With transition-state theory on rev-vdW-DF2//r²SCAN+rVV10 (no better than guessing on published processes), we obtain for the initial uptake of bis(ethylcyclopentadienyl)ruthenium with no inhibitor on θ-TaN(0001), with a full layer of NH in the places of the next N versus methylated amorphous SiO2 (a model of SiOCH), with 2.8 Si-CH3 and 1.4 OH per nm² (precursor at 10 Pa) (remark: this method missed its lab check on sticking probabilities; first steps on ideal surfaces, not a film's selectivity; one patch of a glass that a learned potential made; the limits are for a further step that takes 1 s or no time; the slab may have a lower form; this approach missed its lab check on selectivity; uptake on SiOCH may be too high) a lower limit of log10 of the uptake rate on NH-covered TaN over that on SiOCH (150 °C) of -13.8 and a upper limit of log10 of the uptake rate on NH-covered TaN over that on SiOCH (150 °C) of -10.9.